Compound & System & Functional & Remark & Result \\
\hline
α-quartz silica & point defect C$_\text{O}$, net spin 0 μB at charge +2 and 1 μB at charge +1 & r2SCAN & one charge is never the lowest (negative U); such values missed their lab check & emission width at 0 K (electron capture at charge +2) 0.78 eV \\
the reaction chd* → cyclo[CH2CHCHCHCHCH]* + H* on Rh(111) & chd: 1,3-cyclohexadiene & harmonic transition-state theory on RPBE//rev-vdW-DF2 & the saddle is mainly another motion than the bond's breaking & log10 of the forward rate constant in s⁻¹ (200 °C) 10.0; log10 of the forward rate constant in s⁻¹ (300 °C) 10.5; log10 of the forward rate constant in s⁻¹ (400 °C) 10.9; log10 of the backward rate constant in s⁻¹ (300 °C, per site at unit coverages) 5.6; log10 of the reaction probability per collision from the gas (300 °C) -1.7 \\